Calculated properties

compound; symmetry; functional; remark; result
Ca2AgF6; P-1; DFT (r2SCAN); -; mean Ag spin moment together with the spin it induces in its surroundings 1 μ_B
monoclinic SnIn4Co2Hf4; P2/m; DFT (r2SCAN); -; mean Co spin moment together with the spin it induces in its surroundings 0.75 μ_B
tetragonal CrAcO4; I41/amd; r2SCAN+U; -; mean Cr spin moment together with the spin it induces in its surroundings 1 μ_B
rhombohedral NbLa2CaO6; R-3; DFT (r2SCAN); -; mean Nb spin moment together with the spin it induces in its surroundings 1 μ_B
cubic Cr4InAgSe8; F-43m; DFT (r2SCAN); -; mean Cr spin moment together with the spin it induces in its surroundings 3 μ_B
NaFeCl3; P21/m; r2SCAN+U+rVV10; -; mean Fe spin moment together with the spin it induces in its surroundings 4 μ_B
rhombohedral SrYB2O6; R-3; DFT (r2SCAN); -; mean O spin moment together with the spin it induces in its surroundings 0.17 μ_B
triclinic C28H20Fe2N4O20Sr; P-1; r2SCAN+rVV10; -; mean Fe spin moment together with the spin it induces in its surroundings 5 μ_B
EuAu2Ge2; I4/mmm; r2SCAN+U; -; mean Eu spin moment together with the spin it induces in its surroundings 7.05 μ_B
hexagonal VS; P-6m2; DFT (r2SCAN); With all its spins parallel, the crystal lies 8.7 meV per spin above this order in r2SCAN, which is far less than in the model. So its spins don't follow the model, and none of these values can be relied on; mean V spin moment together with the spin it induces in its surroundings 0.64 μ_B
RbCr(SO4)2; P-3; r2SCAN+U; -; mean Cr spin moment together with the spin it induces in its surroundings 3 μ_B
NH4WCl6; C2/c; r2SCAN+U+rVV10; -; mean W spin moment together with the spin it induces in its surroundings 1 μ_B
RhS2; Pa-3; DFT (r2SCAN); -; mean Rh spin moment together with the spin it induces in its surroundings 0.45 μ_B
EuMnOTe2; C2/m; r2SCAN+U; -; mean Eu spin moment together with the spin it induces in its surroundings 6.81 μ_B
orthorhombic PtK3O2; Pnnm; DFT (r2SCAN); -; mean Pt spin moment together with the spin it induces in its surroundings 1 μ_B
monoclinic Fe2Rb3Cl8; C2/m; DFT (r2SCAN); -; mean Fe spin moment together with the spin it induces in its surroundings 4.48 μ_B
rhombohedral KFe3Se2O14H6; R-3m; r2SCAN+U; -; mean Fe spin moment together with the spin it induces in its surroundings 5 μ_B
monoclinic MoGa2MnO6; C2/c; r2SCAN+U; -; "mean Mn spin moment together with the spin it induces in its surroundings 5 μ_B; mean Mo spin moment together with the spin it induces in its surroundings 2 μ_B"
hexagonal Ga3RhCo2Hf3; P-62m; DFT (r2SCAN); -; mean Co spin moment together with the spin it induces in its surroundings 0.57 μ_B
tetragonal AuAgHf; I4mm; DFT (r2SCAN); -; mean Hf spin moment together with the spin it induces in its surroundings 0.31 μ_B
trigonal CrPdBa2O6; P-3m1; DFT (r2SCAN); -; mean Cr spin moment together with the spin it induces in its surroundings 2 μ_B
rhombohedral Mn7Cr2Zr3; R-3m; DFT (r2SCAN); -; mean Cr spin moment together with the spin it induces in its surroundings 3.09 μ_B